First-principles data

PET-MAD-S 1.6 (machine-learned potential) gives the (110) surface of AuCu4 (space group I4/mmm) (7.7 Å film) a specific surface energy of 1.51 J/m2. Experiment gives Cu0.8Au0.2 (alloy) a mean surface energy of 1.16 J/m² (1123 K).
GGA-PBEsol gives the MoSc6As2(10-10) surface (space group P-62m) (film thickness 18.8 Å) a computed band gap of 0.00 eV.
HSE predicts that ordered In0.5Al0.5P (space group Pm) has a computed largest eigenvalue gap in the neighborhood of the Fermi level of 2.253 eV and a computed energy gap between occupied and unoccupied states of 2.253 eV. Experiment gives In0.5Al0.5P (alloy, F-43m) a smallest direct gap of 2.61 eV (film, 6e+17 carriers per cm³, p-type cladding layer in laser structure, photoreflectance).
GGA-PBEsol predicts that a neutral Se vacancy (next to 1 Cd, 2 Pb and 3 Sn) in PbCdSn2Se4 (space group P-1) (32-atom cell, from the pure elements) has a defect formation energy of 1.89 eV.